Calculated properties

transition-state theory on HSE06-D3(BJ)//r²SCAN+rVV10 with a ωB97M-V cluster correction predicts that the etch step (*Si)3Si• + CH3Cl(g) → (*Si)3SiCl + CH3(g) (the dangling bond taking Cl from CH3Cl) on Si(111), with one F on each top Si atom (1.15 nm² cell) (remark: r2SCAN+rVV10 missed its lab check on barriers; semilocal DFT tends to lower or remove radicals' barriers) has a common logarithm of the reaction frequency per free site in s⁻¹ at 25 °C, gas supplied at 1 Torr of -0.9, a common logarithm of the reaction frequency per free site in s⁻¹ at 250 °C, gas supplied at 1 Torr of 0.9, a common logarithm of the reaction frequency per free site in s⁻¹ at 600 °C, gas supplied at 1 Torr of 2.0, a common logarithm of the elementary-step rate constant in s⁻¹ at 25 °C, referenced to the adsorbed state of 4.3, a common logarithm of the elementary-step rate constant in s⁻¹ at 250 °C, referenced to the adsorbed state of 7.9 and a common logarithm of the elementary-step rate constant in s⁻¹ at 600 °C, referenced to the adsorbed state of 9.8. transition-state theory on ωB97M-V//r²SCAN+rVV10 with a CCSD(T) cluster correction gives the etch step (*O)3Si(OH) + HI(g) → (*O)3SiI + H2O(g) (HI replacing OH) on α-cristobalite SiO2(101) with 4.9 ≡Si-OH per nm² (one OH per surface Si bearing it) (cell area 1.63 nm²) (remark: r2SCAN+rVV10 missed its lab check on barriers) a common logarithm of the reaction frequency per free site in s⁻¹ at 25 °C, gas supplied at 1 Torr of -15.4, a common logarithm of the reaction frequency per free site in s⁻¹ at 250 °C, gas supplied at 1 Torr of -8.0, a common logarithm of the reaction frequency per free site in s⁻¹ at 600 °C, gas supplied at 1 Torr of -3.9, a common logarithm of the elementary-step rate constant in s⁻¹ at 25 °C, referenced to the adsorbed state of -7.7 and a common logarithm of the elementary-step rate constant in s⁻¹ at 250 °C, referenced to the adsorbed state of 0.8. transition-state theory on rev-vdW-DF2//r²SCAN+rVV10 gives the etch step (*N)2(*NH)SiF + CHF3(g) → (*N)2SiF2 + *NH(CHF2) (CHF3 breaking the Si-N back bond (to *NH)) on β-Si3N4(0001) with 6.0 NH2 and 6.0 NH per nm² (1.50 nm² cell) (remark: r2SCAN+rVV10 missed its lab check on barriers) a common logarithm of the reaction frequency per free site in s⁻¹ at 25 °C, gas supplied at 1 Torr of -68.8, a common logarithm of the reaction frequency per free site in s⁻¹ at 250 °C, gas supplied at 1 Torr of -39.1, a common logarithm of the reaction frequency per free site in s⁻¹ at 600 °C, gas supplied at 1 Torr of -23.1, a common logarithm of the elementary-step rate constant in s⁻¹ at 25 °C, referenced to the adsorbed state of -62.3, a common logarithm of the elementary-step rate constant in s⁻¹ at 250 °C, referenced to the adsorbed state of -31.0 and a common logarithm of the elementary-step rate constant in s⁻¹ at 600 °C, referenced to the adsorbed state of -14.3. transition-state theory on rev-vdW-DF2//r²SCAN+rVV10 predicts that the etch step (*Ge)(*GeH)(*Si)Si(OH) + HCl(g) → (*Ge)(*GeH)(*Si)SiCl + H2O(g) (HCl replacing OH) on Si0.5Ge0.5(100) with each Si–Ge dimer capped by OH at Si and H at Ge, alternating sides along the row (initial coordination shell of Si: O at 1.66 Å, Si at 2.36 Å, two Ge at 2.40 and 2.47 Å, rupture of the 1.66 Å bond, supercell area 1.22 nm²) (remark: r2SCAN+rVV10 missed its lab check on barriers; one random arrangement of the alloy) has a decadic logarithm of the barrier-crossing frequency per vacant site in s⁻¹ from the gas at 1 Torr and 25 °C of -4.2, a decadic logarithm of the barrier-crossing frequency per vacant site in s⁻¹ from the gas at 1 Torr and 250 °C of -1.5, a decadic logarithm of the barrier-crossing frequency per vacant site in s⁻¹ from the gas at 1 Torr and 600 °C of 0.0, a decadic logarithm of the barrier-crossing rate constant in s⁻¹ from the adsorbed state at 25 °C of -1.4, a decadic logarithm of the barrier-crossing rate constant in s⁻¹ from the adsorbed state at 250 °C of 4.4 and a decadic logarithm of the barrier-crossing rate constant in s⁻¹ from the adsorbed state at 600 °C of 7.4.